formula	space group	functional	result
CrTi3S6	R-3	DFT (r2SCAN)	calculated bandgap 0.00 eV
Pd2Pt8Ga	C2/m	DFT (r2SCAN)	dNN(Pt–Ga) 2.67 Å; first-neighbor distance r(Pt–Pt) 2.72 Å; dNN(Pd–Pt) 2.74 Å
Fe3Co4Pt	P4/mmm	DFT (r2SCAN)	mean atomic volume 11.9 Å³/atom
Tl2Mn2CrS6	C2/m	DFT (r2SCAN)	resistivity–mean free path product along the worst axis 72.3 ×10⁻¹⁶ Ω m²; spin polarization P of the electric current 100 %
CsPuSnI6	P312	hybrid DFT (HSE06)	calculated direct gap Eg^dir 2.41 eV
Cs2LiMnBr6	P-3m1	r2SCAN+U+rVV10	Vzz(Cs) 3.44 ×10²¹ V/m²; quadrupole asymmetry parameter for cesium 0.00; absolute value of eQV_zz/h at the cesium nucleus 0.285 MHz; highest-frequency Cs NQR line 0.061 MHz; Vzz(Li) 0.03 ×10²¹ V/m²; Vzz(Mn) -0.11 ×10²¹ V/m²
BaRh5Si3	Cmcm	DFT (r2SCAN)	unscreened free-carrier plasma energy ħω_p 2.74 eV; smallest principal value of unscreened ħω_p 2.24 eV; energy of the lowest plasmon mode 14.41 eV; LSPR quality factor −ε′/ε″ (λ = 633 nm) 0.08; total solar absorptance of an opaque surface 40 %; light transmittance τv of a 10 nm layer 25 %
Ba4NiZn3	Pmm2	DFT (r2SCAN)	calculated bandgap 0.00 eV